With DFT (r2SCAN), we obtain for GaGeLaPd2 in P4/nmm (remark: metallic, and in good metals electrons carry most of the heat) a bulk over shear modulus of 3.99, a longitudinal sound speed of 4.24 km/s, a transverse sound speed of 1.84 km/s, a mean sound speed of 2.08 km/s, a Debye temperature of 230 K and a minimum lattice thermal conductivity of 0.61 W/(m K).

With DFT (r2SCAN), we obtain for La2TiRh4As3 in P-4m2 (remark: metallic, and in good metals electrons carry most of the heat) a bulk over shear modulus of 2.87, a longitudinal sound speed of 4.93 km/s, a transverse sound speed of 2.41 km/s, a mean sound speed of 2.70 km/s, a Debye temperature of 304 K and a minimum lattice thermal conductivity of 0.77 W/(m K).

Calculations on OsC6N4H8Cl4 in P-1 with r2SCAN+rVV10 yield a bulk over shear modulus of 2.18, a longitudinal sound speed of 3.08 km/s, a transverse sound speed of 1.64 km/s, a mean sound speed of 1.83 km/s, a Debye temperature of 238 K and a minimum lattice thermal conductivity of 0.67 W/(m K).

Calculations on Y5Ga4 in C2/m with DFT (r2SCAN) (remark: metallic, and in good metals electrons carry most of the heat) yield a bulk over shear modulus of 1.56, a longitudinal sound speed of 4.70 km/s, a transverse sound speed of 2.76 km/s, a mean sound speed of 3.06 km/s, a Debye temperature of 312 K and a minimum lattice thermal conductivity of 0.67 W/(m K).